Calculated properties

Sr$_{2}$PO$_{3}$N (Pnma), valence-band holes by r²SCAN + SOC => thermoelectric power (TEP) at 900 K with doping of 1e+18 per cubic centimetre 755 uV/K, thermoelectric power (TEP) at 900 K with doping of 1e+19 per cubic centimetre 557 uV/K, thermoelectric power (TEP) at 900 K with doping of 1e+20 per cubic centimetre 359 uV/K, thermoelectric power (TEP) at 900 K with doping of 1e+21 per cubic centimetre 166 uV/K
Cu2CdSnSe2S2 (C2), holes by HSE06 + SOC => thermoelectric power (TEP) at 900 K with doping of 1e+18 per cubic centimetre 533 uV/K, thermoelectric power (TEP) at 900 K with doping of 1e+19 per cubic centimetre 511 uV/K, thermoelectric power (TEP) at 900 K with doping of 1e+20 per cubic centimetre 319 uV/K, thermoelectric power (TEP) at 900 K with doping of 1e+21 per cubic centimetre 147 uV/K
thallium(I) tungstate (P$\bar{3}$m1), valence-band holes by HSE06 + SOC => thermoelectric power (TEP) at 900 K with doping of 1e+18 per cubic centimetre 764 uV/K, thermoelectric power (TEP) at 900 K with doping of 1e+19 per cubic centimetre 565 uV/K, thermoelectric power (TEP) at 900 K with doping of 1e+20 per cubic centimetre 366 uV/K, thermoelectric power (TEP) at 900 K with doping of 1e+21 per cubic centimetre 162 uV/K
Sn$_{2}$GeF$_{6}$ (P$\bar{1}$), electron carriers by r²SCAN + SOC => thermoelectric power (TEP) at 900 K with doping of 1e+18 per cubic centimetre -684 uV/K, thermoelectric power (TEP) at 900 K with doping of 1e+19 per cubic centimetre -486 uV/K, thermoelectric power (TEP) at 900 K with doping of 1e+20 per cubic centimetre -291 uV/K, thermoelectric power (TEP) at 900 K with doping of 1e+21 per cubic centimetre -112 uV/K
NaClO3 (P213), electrons by HSE06 + SOC (remark: The electrons are so heavy that they may hop rather than move in bands, which the calculation assumes) => thermoelectric power (TEP) at 900 K with doping of 1e+18 per cubic centimetre -876 uV/K, thermoelectric power (TEP) at 900 K with doping of 1e+19 per cubic centimetre -678 uV/K, thermoelectric power (TEP) at 900 K with doping of 1e+20 per cubic centimetre -480 uV/K, thermoelectric power (TEP) at 900 K with doping of 1e+21 per cubic centimetre -280 uV/K
Y$_{2}$Ti$_{2}$O$_{5}$Se$_{2}$ (I4/mmm), electron carriers by r²SCAN + SOC (remark: The undoped crystal's own electrons and holes change the coefficient by 10 μV/K or more up to 10¹⁹ per cm³ at 600 K and up to 10²⁰ at 900 K, and the second set's often at heavier doping and lower temperature too. Those values hang on the gap, and on giving electrons and holes the same relaxation time. r2SCAN usually makes a gap too narrow. HSE06 gives these bands a gap of 1.13 eV) => thermoelectric power (TEP) at 900 K with doping of 1e+18 per cubic centimetre -83 uV/K, thermoelectric power (TEP) at 900 K with doping of 1e+19 per cubic centimetre -160 uV/K, thermoelectric power (TEP) at 900 K with doping of 1e+20 per cubic centimetre -256 uV/K, thermoelectric power (TEP) at 900 K with doping of 1e+21 per cubic centimetre -88 uV/K
BaTiOF4 (Pbcm), holes by r²SCAN + SOC => thermoelectric power (TEP) at 900 K with doping of 1e+18 per cubic centimetre 771 uV/K, thermoelectric power (TEP) at 900 K with doping of 1e+19 per cubic centimetre 572 uV/K, thermoelectric power (TEP) at 900 K with doping of 1e+20 per cubic centimetre 374 uV/K, thermoelectric power (TEP) at 900 K with doping of 1e+21 per cubic centimetre 171 uV/K
CdAlAsSe (R3m), electron carriers by r²SCAN + SOC => thermoelectric power (TEP) at 900 K with doping of 1e+18 per cubic centimetre -376 uV/K, thermoelectric power (TEP) at 900 K with doping of 1e+19 per cubic centimetre -191 uV/K, thermoelectric power (TEP) at 900 K with doping of 1e+20 per cubic centimetre -76 uV/K
BaTiGe2O7 (C2), holes by r²SCAN + SOC => thermoelectric power (TEP) at 900 K with doping of 1e+18 per cubic centimetre 815 uV/K, thermoelectric power (TEP) at 900 K with doping of 1e+19 per cubic centimetre 616 uV/K, thermoelectric power (TEP) at 900 K with doping of 1e+20 per cubic centimetre 418 uV/K, thermoelectric power (TEP) at 900 K with doping of 1e+21 per cubic centimetre 224 uV/K
cesium triborate (P2$_{1}$2$_{1}$2$_{1}$), valence-band holes by HSE06 + SOC (remark: The holes are so heavy that they may hop rather than move in bands, which the calculation assumes) => thermoelectric power (TEP) at 900 K with doping of 1e+18 per cubic centimetre 845 uV/K, thermoelectric power (TEP) at 900 K with doping of 1e+19 per cubic centimetre 647 uV/K, thermoelectric power (TEP) at 900 K with doping of 1e+20 per cubic centimetre 448 uV/K, thermoelectric power (TEP) at 900 K with doping of 1e+21 per cubic centimetre 249 uV/K
BiSb$_{3}$Te$_{6}$ (R$\bar{3}$m), electron carriers by HSE06 + SOC => thermoelectric power (TEP) at 900 K with doping of 1e+18 per cubic centimetre 34 uV/K, thermoelectric power (TEP) at 900 K with doping of 1e+19 per cubic centimetre -7 uV/K, thermoelectric power (TEP) at 900 K with doping of 1e+20 per cubic centimetre -110 uV/K
zinc hexafluorostannate (R$\bar{3}$), valence-band holes by r²SCAN + SOC => thermoelectric power (TEP) at 900 K with doping of 1e+18 per cubic centimetre 864 uV/K, thermoelectric power (TEP) at 900 K with doping of 1e+19 per cubic centimetre 665 uV/K, thermoelectric power (TEP) at 900 K with doping of 1e+20 per cubic centimetre 467 uV/K, thermoelectric power (TEP) at 900 K with doping of 1e+21 per cubic centimetre 267 uV/K
Mg$_{6}$SeS$_{5}$ (C2/m), valence-band holes by HSE06 + SOC => thermoelectric power (TEP) at 900 K with doping of 1e+18 per cubic centimetre 766 uV/K, thermoelectric power (TEP) at 900 K with doping of 1e+19 per cubic centimetre 568 uV/K, thermoelectric power (TEP) at 900 K with doping of 1e+20 per cubic centimetre 371 uV/K, thermoelectric power (TEP) at 900 K with doping of 1e+21 per cubic centimetre 183 uV/K
SmVO4 (I41/amd), electrons by HSE06 => thermoelectric power (TEP) at 900 K with doping of 1e+18 per cubic centimetre -647 uV/K, thermoelectric power (TEP) at 900 K with doping of 1e+19 per cubic centimetre -449 uV/K, thermoelectric power (TEP) at 900 K with doping of 1e+20 per cubic centimetre -255 uV/K, thermoelectric power (TEP) at 900 K with doping of 1e+21 per cubic centimetre -94 uV/K
Na$_{8}$CeSi$_{6}$O$_{18}$ (R$\bar{3}$m), electron carriers by r²SCAN + SOC (remark: The electrons are so heavy that they may hop rather than move in bands, which the calculation assumes) => thermoelectric power (TEP) at 900 K with doping of 1e+19 per cubic centimetre -722 uV/K, thermoelectric power (TEP) at 900 K with doping of 1e+20 per cubic centimetre -526 uV/K, thermoelectric power (TEP) at 900 K with doping of 1e+21 per cubic centimetre -348 uV/K
bismuth(III) telluride (C2/m), valence-band holes by HSE06 + SOC => thermoelectric power (TEP) at 900 K with doping of 1e+18 per cubic centimetre -37 uV/K, thermoelectric power (TEP) at 900 K with doping of 1e+19 per cubic centimetre -10 uV/K, thermoelectric power (TEP) at 900 K with doping of 1e+20 per cubic centimetre 165 uV/K, thermoelectric power (TEP) at 900 K with doping of 1e+21 per cubic centimetre 99 uV/K